Simulation summary

Compound & Space group & System & Theory & Remark & Result \\
\hline
rhombohedral indium gallium zinc oxide & No. 160 & Se on the O site (Se_{O}), ordered configuration, O site (1 Ga, 3 Zn neighbors), charge state q = 0, n_def = 1 × 10²⁰ cm⁻³ & r2SCAN + T-matrix and Boltzmann transport & this method missed its lab check; the real, disordered material conducts heat much less well & average rate of phonon scattering by defects at 1.5 THz 4.1 ns⁻¹ \\
wurtzite gallium nitride & - & F at an interstitial site (F_{i}), charge +1, defect conc. 1E20 cm-3, w/o free-carrier scattering & r2SCAN + T-matrix and Boltzmann transport & this method missed its lab check on dopants that give free carriers; the defect's scattering is probably a little low; rough, as an atom is too loosely held to be harmonic; its structure depends on the supercell's size & average rate of phonon scattering by defects at 1 THz 1.0 ns⁻¹; average rate of phonon scattering by defects at 1.5 THz 16 ns⁻¹; average rate of phonon scattering by defects at 2 THz 3.1 ns⁻¹; average rate of phonon scattering by defects at 3 THz 54 ns⁻¹; average rate of phonon scattering by defects at 4 THz 46 ns⁻¹; average rate of phonon scattering by defects at 6 THz 56 ns⁻¹ \\